Within LDA, Ti2Bi(100) surface (space group I4/mmm, No. 139) (8.1 Å thick film) is found to have a density of states N(E) averaged over approximately EF ± 0.2 eV of 1.599 states/eV per atom.